Calculated properties

adsorbate-free (111) surface of CoSi2 with Si/Co/Si as its top three atomic layers, surface Si atom (bonded to 3 Co and Si, and to Co of the adsorbate; 0.1 Å above the adsorbate-free surface's top heavy atom) beside intact adsorbed Co2(CO)8, adsorbed at an areal density of 0.91/nm² by r2SCAN+rVV10 (remark: at best metastable, as a reacted form is lower) → minimum Si–Co bond length 2.26 Å, maximum Si–Co bond length 2.31 Å, silicon–silicon bond length 2.60 Å, substrate–adsorbate bond distance d(Si–Co) 2.41 Å